First-principles data

orthorhombic intermetallic FeBi₂ (Pnnm) | PBEsol (remark: doubtful: it relaxed to a cell whose proportions differ from the given one's by over 8%) | longitudinal sound velocity vl (polycrystalline): 3.433 km s⁻¹ | polycrystalline transverse sound velocity: 1.978 km s⁻¹ | θD from the mean sound velocity: 231.4 K
orthorhombic francium copper silver oxide (Fr₂CuAgO₄) (Amm2) | TM | calculated VBM–CBM gap: 1.10 eV
orthorhombic intermetallic Ag₂CuAl (Pmmm) | PET-OMAD-S (machine-learned potential) (remark: without LO-TO splitting) | highest optical phonon frequency at Γ: 246 cm^-1
tetragonal Sr₃BaCl₄Br₄ (I4mm) | PBEsol | incompressibility: 33 GPa